DFT results

Cu₂In₂SiS₆ (Cc) / HSE06 / E_form: -0.6 eV per atom
PbGe₅₁ (R3), (0001) facet / r2SCAN (remark: may be polar) / specific surface energy: 1.1 J m⁻²
Mn₁₃Ge₂I₂₄ (P1̄) / r2SCAN+U+rVV10 / cell volume per atom: 34 A^3/atom
TaOI₃ (tantalum oxytriiodide) (P2₁/m) / r2SCAN+rVV10 / bulk modulus K: 24 GPa
La₇Se₁₀ (I4̄) / r2SCAN / magnetic moment: 0.0 μB per atom
Hf₆Ta₂PbSnB₁₄ (P3m1) / r2SCAN / magnetic moment: 0.0 μB per atom
BiRuO₃(SeO₄) (P3̄) / HSE06 / theoretical Eg^dir: 2.05 eV / theoretical electronic band gap Eg with SOC included: 2.00 eV
Rb₁₂SiTe₃F₁₀ (Im3̄m) / HSE06 / magnetic moment: 0.0 μB per atom
CeTm₂Co (Pnma) / r2SCAN / average formation energy E_f for a vacancy set: 1.88 eV
cubic scandium nitride / r2SCAN / crystallographic density Dx: 4.30 g/cm3 / decomposition energy (negative if stable): -280 meV per atom / cohesive energy per atom: 6.59 eV per atom; vs measured: density = 4.21 g/cm³ (cubic, theoretical (fully dense) density), cohesive energy = 6.7 eV per atom (rock-salt)
Ba2Sr2CuAsS3 (P63/mmc) / r2SCAN / magnetic moment: 0.0 μB per atom
CrV₅F₂₄ (P1̄) / r2SCAN+rVV10 (remark: the magnetic order is undecided) / magnetic moment: 0.1 μB per atom
In₃AsSe₆ (P1̄), element: In / r2SCAN / average In 3d5/2 screening shift: 0.73 eV
SrMgC₄ (P4₂/nnm) / r2SCAN / magnetic moment: 0.0 μB per atom
GaTeCl (Pnnm) / HSE06 / theoretical VBM–CBM gap: 3.1 eV
Sr₂Pa₃Hf₅N₁₀ (C2/m) / r2SCAN / crystallographic density Dx: 11.67 g/cm3 / decomposition energy (negative if stable): 45 meV per atom / cohesive energy per atom: 6.84 eV per atom / density of states at the Fermi energy: 0.36 per eV per atom
CsK₂SnBS₅ (P1̄) / r2SCAN+rVV10 / E_form: -1.1 eV per atom
ThWCoSi₂ (Cccm) / r2SCAN (remark: the magnetic order is undecided) / magnetic moment: 0.2 μB per atom
ordered PdIn₀.₅Al₀.₅ (P4/mmm) / r2SCAN / E_form: -0.7 eV per atom
LaCo₂Si₂ (P2₁/c), (011) facet, no spin / r2SCAN / WF: 2.9 eV
Zn₄Ta₂O₉ (P3̄c1), (101̄4) facet / r2SCAN / specific surface energy: 1.0 J m⁻²
samarium aluminate perovskite / HSE06 (remark: without LO-TO splitting) / highest optical phonon frequency at Γ: 759 cm^-1
Ta₂N (ditantalum nitride) (P3̄m1), no spin / r2SCAN / cell volume per atom: 13 A^3/atom
Ni(BF₄)F (P4/n) / r2SCAN+U / G-modulus: 36 GPa / elastic modulus (E): 87 GPa